1. zinc-blende CdTe, Pt interstitial (Ptᵢ): DD-RSH-CAM (remark: a lower state may be missing; spin-orbit coupling matters here, and is left out; less sure for a partly filled d or f shell; this method missed its lab check) transition level ε(0/+) measured from the VBM 0.53 eV, donor ionization energy (0/+) 1.43 eV
2. 2H-MoTe₂ (P6₃/mmc), Sr substitutional on Mo (SrMo): r2SCAN+rVV10 with HSE06 band edges (remark: not converged with the cell's size) acceptor ionization energy (-/0) 0.40 eV, transition level ε(-/0) measured down from the CBM 0.79 eV